Computed values

GFN1-xTB (tight binding) gives InGa2P3 (I-4m2) (-2.4% biaxial strain in the (001) plane) an energy relative to the unstrained structure of 8.876 meV/atom and a mean biaxial stress (tension positive) of -2.590 GPa. r2SCAN gives AgCuCdSnSeS3 (P1, no. 1) (biaxial ε∥ = +3%, (010) plane) an energy relative to the unstrained structure of 9.099 meV/atom and a mean biaxial stress (tension positive) of 2.054 GPa. SevenNet-0 (machine-learned potential) gives vanadium diboride (R-3m, no. 166) (+1.6% [0001] uniaxial strain) an energy relative to the unstrained structure of 2.165 meV/atom and a tension-positive uniaxial stress of 5.005 GPa. GFN1-xTB (tight binding) predicts that Ga2Al4PNAs4 (Cm, no. 8) (shear strain of +4.5% between the [001] and [010] directions) has an energy relative to the unstrained structure of 4.630 meV/atom and a shear stress σs of 1.623 GPa. PBEsol predicts that magnesium selenide (P42/mnm, no. 136) (biaxial ε∥ = +1.6%, (100) plane) has an energy relative to the unstrained structure of 0.587 meV/atom and a mean biaxial stress (tension positive) of 0.275 GPa. r2SCAN gives trisilver phosphate (P-3m1, no. 164) (-0.5% [11-20] uniaxial strain) an energy relative to the unstrained structure of 0.081 meV/atom and a tension-positive uniaxial stress of -0.374 GPa. GFN1-xTB (tight binding) predicts that InAl2P2As (P3m1, no. 156) (ε_biax = +4.5% in the (10-10) plane, all other strains zero) has an energy relative to the unstrained structure of 40.59 meV/atom and a mean biaxial stress (tension positive) of 5.663 GPa. r2SCAN+rVV10+SOC predicts that Be3MgSeTe3 (R3m, no. 160) (-2.4% [0001] uniaxial strain) has an energy relative to the unstrained structure of 5.004 meV/atom and a tension-positive uniaxial stress of -2.841 GPa.